With AM05, we obtain for MgNi2Al in #123 (uniaxially strained by +1.5% along [110]) a density of states within about 0.2 eV of the Fermi level of 0.534 states/eV per atom, a mean Fermi velocity of 5.000 10⁵ m/s, an energy relative to the unstrained cell of 1.084 meV/atom and a uniaxial stress, positive in tension of 2.293 GPa.
With GGA-PBEsol, we obtain for ZrRu2Sn in #225 a density of states within about 0.2 eV of the Fermi level of 0.111 states/eV per atom, a shear modulus (Hill average) of 110.3 GPa, a Young's modulus (Hill average) of 282.3 GPa, an elastic constant C11 of 360.2 GPa, an elastic constant C12 of 140.3 GPa and an elastic constant C44 of 110.5 GPa.